{"formula": "ZrSc₂N₃", "sg": "P3̄m1, No. 164", "case": "(101̄0) surface plane, film thickness 8.3 Å", "xc": "optB88-vdW", "remark": "doubtful: it includes the strain energy of another functional's geometry", "specific surface energy [J m-2]": 3.10}
{"formula": "Pd₂Sc₃Mg", "sg": "P4/mmm, No. 123", "case": "(110) surface plane, film thickness 11.9 Å", "xc": "r2SCAN meta-GGA", "specific surface energy [J m-2]": 1.23}